DFT results

1. parallel-plate capacitor of wurtzite-type Al0.67Sc0.33N(0001) with both Pt(111) plates grounded, 8 cation planes thick, ordered alloy with zigzag chains of the rarer cation, fcc Pt strained to fit the film, abrupt single-domain model, polarized from bottom to top, with one added H atom in the layer of cation plane 5 from the bottom, one per 55 Å², neutral cell, planes counted from the interface that the polarization points away from: r2SCAN+rVV10 (remark: not checked against measurements) DOS at the Fermi level in cation layer 7 0.0083 per eV per cation, DOS at the Fermi level in cation layer 8 0.018 per eV per cation
2. a shorted capacitor of tetragonal (P4mm) KNbO3 (001) between Rh(001) electrodes, 16 cation planes thick, ending in NbO2 below and KO above, fcc Rh strained to fit the film, abrupt single-domain model, polarized toward the top interface, reached by spontaneous reversal from the opposite polarity, planes counted from the interface that the polarization points away from: r2SCAN+rVV10 (remark: not checked against measurements) DOS at the Fermi level in cation layer 7 4.8e-05 per eV per cation, DOS at the Fermi level in cation layer 8 5.9e-07 per eV per cation, DOS at the Fermi level in cation layer 9 3.9e-05 per eV per cation, DOS at the Fermi level in cation layer 10 1.1e-06 per eV per cation, DOS at the Fermi level in cation layer 11 0.00035 per eV per cation, DOS at the Fermi level in cation layer 12 1.1e-05 per eV per cation
3. a shorted capacitor of polar (Pca21) Hf0.5Zr0.5O2 (001) between N-ended TiN(111) electrodes, 8 cation planes thick, ordered alloy, rock-salt TiN strained to fit the film, abrupt single-domain model, polarization counted from cubic fluorite, with 1/2 H added for each outermost cation at its top interface, polarized toward the top interface, planes counted from the interface that the polarization points away from: r2SCAN+rVV10 (remark: not checked against measurements; an electrode reconstructed) DOS at the Fermi level in cation layer 7 0.0011 per eV per cation, DOS at the Fermi level in cation layer 8 0.019 per eV per cation
4. orthorhombic (Pca2_1) Hf0.5Zr0.5O2(001) ferroelectric capacitor with Ta-terminated TaN(111) electrodes at zero bias, 8 cation planes thick, ordered alloy, rock-salt TaN strained to fit the film, abrupt single-domain model, polarization counted from cubic fluorite, with 1/2 F added for each outermost cation at its top interface, polarized toward the top interface, planes counted from the interface that the polarization points away from: r2SCAN+rVV10 (remark: not checked against measurements; an electrode reconstructed) DOS at the Fermi level in cation layer 7 0.029 per eV per cation, DOS at the Fermi level in cation layer 8 0.13 per eV per cation
5. short-circuited RhAl(110)/wurtzite AlN(0001)/RhAl(110) capacitor, 8 cation planes thick, CsCl-type RhAl strained to fit the film, abrupt single-domain model, polarized from bottom to top, with one N vacancy in the outermost layer at the bottom interface, one per 83 Å², neutral cell, planes counted from the interface that the polarization points away from: r2SCAN+rVV10 (remark: not checked against measurements; the electrode is strained by up to 6.4%; an electrode reconstructed) DOS at the Fermi level in cation layer 7 0.0043 per eV per cation, DOS at the Fermi level in cation layer 8 0.016 per eV per cation
6. TiN/ZnO/TiN stack in short circuit ((0001)-oriented wurtzite film, N-terminated (111) electrodes), 8 cation planes thick, rock-salt TiN strained to fit the film, single domain, planes counted from the interface that the polarization points away from: r2SCAN+rVV10 (remark: not checked against measurements; an electrode reconstructed; an interface reacted) DOS at the Fermi level in cation layer 7 0.0014 per eV per cation, DOS at the Fermi level in cation layer 8 0.0097 per eV per cation